DFT results

When Ga2Si2O7 (P2_1/c, #14) is calculated with G0W0 from r²SCAN, before the exciton, the theoretical fundamental gap from G0W0 without electron–hole interaction is 7.10 eV.
We ran G0W0 from r²SCAN, before the exciton on BaGa2GeSe6 (P1, #1) and found that its theoretical fundamental gap from G0W0 without electron–hole interaction is 3.28 eV.
When MgZn2Te3 (Cc, #9) is calculated with G0W0 from r²SCAN, before the exciton, the theoretical fundamental gap from G0W0 without electron–hole interaction is 3.00 eV.
When Tl2B2Se7 (C2/c, #15) is calculated with G0W0 from r²SCAN, before the exciton, the theoretical fundamental gap from G0W0 without electron–hole interaction is 2.45 eV.
We ran G0W0 from r²SCAN, before the exciton on ZrSnO4 (Cmmm, #65) and found that its theoretical fundamental gap from G0W0 without electron–hole interaction is 4.36 eV.
We ran G0W0 from r²SCAN, before the exciton on C18H10O3NSF5 (P2_1, #4) and found that its theoretical fundamental gap from G0W0 without electron–hole interaction is 5.78 eV.
We ran G0W0 from r²SCAN, before the exciton on HfGeO4 (I41/a) and found that its theoretical fundamental gap from G0W0 without electron–hole interaction is 6.86 eV.
When Ca2ZnO3 (Cmc2_1, #36) is calculated with G0W0 from r²SCAN, before the exciton, the theoretical fundamental gap from G0W0 without electron–hole interaction is 4.65 eV.